First-principles data

When GaPd2 in Pnma, no. 62 (at the r2SCAN equilibrium geometry, lattice constants ordered b < a < c) is calculated with LAK + Boltzmann transport with a constant relaxation time (remark: the same calculation in r2SCAN missed its lab check on Hall coefficients for a constant mean free path), the ordinary RH at 295 K (H ∥ a, low-field limit, negative if electron-like) is 1.78 ×10⁻¹⁰ m³/C, the ordinary low-field Hall coefficient RH for B ∥ b at 295 K (negative for electrons) is 0.122 ×10⁻¹⁰ m³/C, the ordinary part of the weak-field Hall coefficient at 295 K for H//c (RH < 0 if electron-like) is 2.31 ×10⁻¹⁰ m³/C and the orientation-averaged normal Hall coefficient at 295 K (low field, negative for n-type conduction) is 1.40 ×10⁻¹⁰ m³/C.
When a Ga atom (bonded to 5 O; 3.21 Å from the defect) at interstitial H (charge -1; as a hydroxyl; nearest metals Ga at 2.4 Å, Ga at 2.5 Å, Ga at 2.5 Å, Ga at 2.6 Å and Ga at 2.9 Å) in Ga2O3 (amorphous) is calculated with LAK on r2SCAN geometries (remark: such values missed their lab check; a learned potential made the glass; metals trap two of the electrons, and in HSE06 such forms are almost never as stable as charge +1), the ⁷¹Ga NMR quadrupolar coupling parameter C_Q is -7.6 MHz.
When the reaction Ta(CH3NCH2)(N(CH3)2)* → Ta(N(CH3)2)* + CH3NCH2* on N-terminated ε-TaN(10-11) is calculated with rev-vdW-DF2 (remark: this method missed its lab check), the ETS − EIS, with the adsorbed reactant as initial state is 0.82 eV.
We ran r2SCAN+rVV10 on the removal of one surface atom as SiCl4(g) on α-quartz SiO2(0001) with 9.7 geminal silanols per nm², after replacing 3.5 OH per nm² by Cl (surface unit cell of 1.44 nm²) (remark: not checked against measurements; an upper bound) and found that its energy cost of removal at the easiest site found, with any ligands abstracted from the surface is 8.02 eV.
When an O atom (bonded to 3 In and 1 Zn; 3.50 Å from the defect) at interstitial H (charge -1; as H on metal; nearest metals In at 1.8 Å, In at 2.6 Å, In at 2.7 Å, In at 3.0 Å and In at 3.1 Å) in amorphous ternary oxide containing indium and zinc in a mole ratio of 5 to 1 is calculated with DFT (r2SCAN) (remark: such values missed their lab check; a learned potential made the glass; usually not the lowest form at this charge; the sign means little, as η is near 1), the C_Q (e²qQ/h) of ¹⁷O is 1.89 MHz and the quadrupolar asymmetry parameter ηQ is 0.99.
We ran r2SCAN-D4//ωB97X-D3(BJ) on gas-phase negative ion formation via e⁻ + AlHCl2 → AlHCl⁻ + Cl (remark: not checked against measurements) and found that its thermochemical threshold at 0 K is 3.58 eV.
When the gas-phase dissociative ionization e⁻ + CHI2 → CI2 + H⁺ + 2 e⁻ is calculated with r2SCAN-D4//ωB97X-D3(BJ) (remark: not checked against measurements), the thermochemical threshold at 0 K is 17.50 eV.
When interstitial H near the interface of amorphous SiO2 on amorphous InGaZnO4 (5.3 Å into the amorphous InGaZnO4 from interface 1, bonded to 1 O at charge +1, bonded to 1 Ga at charge -1) is calculated with hybrid DFT (HSE06) (remark: one site in one model; shallow levels aren't counted), the charge state stable throughout the band gap of amorphous InGaZnO4 is 1 e.
We ran rev-vdW-DF2 on an ordered monolayer of the carboxylic acid C13H26O2 (R-COOH → RCOO* + ½ H2, R = dodecyl) on bare Mo(110) (4.77 molecules per nm², 1 per cell) (remark: this kind of calculation missed its lab check; such changes were mostly too negative; a carboxylate has bent over, and binds through its carbon too) and found that its work function change upon coating is -0.91 eV.
We ran r2SCAN+rVV10//rev-vdW-DF2 on CH3C(C)CH2* dissociation to CH3C(C)CH* + H* on the NiAl(110) surface exposing both Al and Ni (remark: the same calculation in rev-vdW-DF2 missed its lab check) and found that its ETS − EIS, with the adsorbed reactant as initial state is 1.08 eV.
We ran ωB97X-D3(BJ) on gaseous GaMe2(CH2Ph)⁻ (doublet, anion of: (benzyl)dimethylgallium) and found that its zero-point energy is 5.125 eV.
We ran DFT (r2SCAN) on amorphous oxide of indium, gallium and zinc, metal atomic ratio 1:3:2 (remark: a learned potential made the glass) and found that its mean number of nearest neighbours around O is 3.31.
We ran DFT (r2SCAN) on an additional H atom in a-W2N (energetically preferred site, mean of the cells) (remark: a learned potential made the glass) and found that its distance from H to the nearest host atom is 1.60 Å and its coordination number of H is 2.3.
We ran PBE0-D3(BJ) on gaseous Ti(NMe2)3(OH) and found that its r(Ti-N) between the central atom and the ligand is 1.894 Å, its r(Ti-O) between the central atom and the ligand is 1.833 Å, its intrinsic atomic orbital (IAO) charge of the central Ti atom is 1.37 e and its central-atom Ti charge from Bader charge analysis is 2.17 e.
When In adatom on a free-standing 1H-TaS2 monolayer containing a single top-layer S vacancy is calculated with RPBE on rev-vdW-DF2 geometries (remark: the same calculation in r2SCAN+rVV10 missed its lab check), the saddle-point energy for permeation relative to the free atom is 2.41 eV and the transition-state energy for passing through the sheet, relative to an adatom on the pristine sheet is 4.99 eV.
We ran RPBE//rev-vdW-DF2 on F atom transfer from adsorbed WF5 to the Si-terminated (112) surface of tetragonal WSi2, leaving WF4* (remark: this method puts whole depositions too far uphill) and found that its reaction energy with each species adsorbed separately is -0.89 eV.
We ran ωB97X-D3(BJ) on gaseous CoCp2⁺ (singlet, cation of: bis(cyclopentadienyl)cobalt) and found that its distance from central Co to ligand C is 2.031 Å and its ∠Cp–Co–Cp is 180 degrees.
We ran PBEsol (partly with r2SCAN force constants) + T-matrix and Boltzmann transport on the point defect C_i in periclase (magnesium oxide) (neutral charge state, spin moment 2 μB, defect density 1×10²⁰ cm⁻³) (remark: the same calculation in r2SCAN missed its lab check; leaves out scattering by the defect's spin or reorientation) and found that its phonon thermal conductivity at room temperature including only the defect's force-constant perturbation and not its mass is 38.4 W/m·K.
When the gas-phase reaction Hf(NHtBu)4 → Hf(NHtBu)3 + NHtBu is calculated with a collision-limit estimate on ωB97M-V//PBE0-D3(BJ) (remark: not checked against measurements), the upper limit of log10 k∞ (k∞ in s⁻¹) at 200 °C is -26.2, the upper limit of log10 k∞ (k∞ in s⁻¹) at 300 °C is -18.0 and the upper limit of log10 k∞ (k∞ in s⁻¹) at 400 °C is -12.2.
When gaseous PtF6 is calculated with PBE0-D3(BJ) (remark: spin-orbit coupling is treated only roughly), the triplet → BS singlet spin-state energy ΔE is 16.8 kJ mol⁻¹.
We ran r2SCAN+rVV10 on (Gd, Ta)-codoped t-Hf0.5Zr0.5O2 (P42/nmc) with dopants on 12.5% and 12.5% of cation sites, respectively (cell and ions relaxed to zero stress, single Hf12Zr12Gd4Ta4O64 SQS cell) (remark: this method missed its lab check) and found that its energy difference from the polar Pca2_1 phase, E − E(Pca2_1) is -5.9 meV per formula unit.
We ran hybrid DFT (HSE06) on Al3Zr4 in P6/mmm, no. 191 (r2SCAN lattice parameters and atomic positions) and found that its ⟨vF⟩ is 6.61 ×10⁵ m/s.
When the Σ51 (117)[1-10] symmetric tilt grain boundary in diamond-cubic C is calculated with hybrid DFT (HSE06) (remark: not checked against measurements; a lower structure may exist), the γGB is 3.681 J/m2.
When the TS of the silylation TiCl4(g) + Si2Cl6(g) → Ti(SiCl3)Cl3(g) + SiCl4(g) (on the singlet potential energy surface) is calculated with ωB97X-D3(BJ), the magnitude of the imaginary vibrational frequency is 139 cm⁻¹, the bond length d_Ti–Cl of the additional bond between the two reacting species is 2.48 Å, the bond order (Mayer) of the additional Ti···Cl bonding interaction between the reactants is 0.54, the bond length d_Ti–Si of the additional bond between the two reacting species is 3.29 Å, the bond order (Mayer) of the additional Ti···Si bonding interaction between the reactants is 0.15 and the total Hirshfeld charge of the reactant 1 fragment is -0.04 e.